Calculated properties

compound & system & functional & remark & result \\
\hline
symmetric Σ17 (530)[001] tilt boundary in bcc Mo with W atoms at the interface & replacing Mo, 1.15 solute atoms per nm² & PBEsol + Landauer transport & the same calculation in r2SCAN missed its lab check on pure metals' clean boundaries; the solute hardly binds there; the solute's site lies off the boundary plane; may not be converged & added area-specific resistance vs. the undoped boundary 0.007 fΩ m²; resistance-area product 0.819 fΩ m²; average electron reflection coefficient 50.3 %; area-normalized Landauer conductance 0.6146 ×10¹⁵ S/m² \\
gas-phase reaction Hf(CH3O)(NH2)3 + NH3 → Hf(NH2)4 + CH3OH & - & CCSD(T)//ωB97X-D3(BJ) & the same calculation in ωB97M-V missed its lab check on transition metals' reaction enthalpies & 298 K reaction enthalpy 78.6 kJ mol⁻¹ \\
reaction Rh(hfac)(CO)2* → Rh(CF3C(O)CC(CF3)O)(CO)2* + H* on Rh(211) precovered with 5.6 NH per nm² & 1.78 nm² cell, hfac: hexafluoroacetylacetonate & r2SCAN+rVV10//rev-vdW-DF2 & the same calculation in rev-vdW-DF2 missed its lab check on clean surfaces' barriers; the slab's lower magnetic state isn't used & forward activation barrier from the adsorbed reactant 1.24 eV; TS energy vs. gas-phase reactant -2.10 eV \\
hydroxylated hexagonal La2O3(0001), with 10.0 OH per nm² & adsorbed product of the step O-H* + SiH3(NiPr2) → O-SiH3* + HNiPr2, coverage 0.83 per nm² & r2SCAN on r2SCAN+rVV10 geometries & one of several forms of this termination; the surface is metastable, as it has a lower form; the product may have lower forms & change in the vacuum energy level from the adsorbate-free to the adsorbate-covered surface 0.22 eV \\